Computed values

Q: What does r²SCAN+rVV10 give for the reaction B-C + CH3OH → B-OCH3 + H-C of one molecule with one B-C bond in amorphous SiBCN network in which 8% of the atoms are hydrogen (simulation cell Si28B24N54C8H10) (at one 1.6 Å bond picked as typical, with the attacked B bonded to 2 N and 1 C, and the leaving C to 2 B and 2 Si at angles of 92°, 118° and 121° to the bond, with the molecule beside it, before it reacts) (remark: the glass is a bond-switching model; other bonds change too)?
A: The B(attacked)–C(leaving) distance is 1.60 angstrom, the r(B_attacked–O_molecule) is 5.91 angstrom, the O(molecule)–H(transferred) distance is 0.97 angstrom and the C···H distance (leaving atom to transferred atom) is 5.42 angstrom.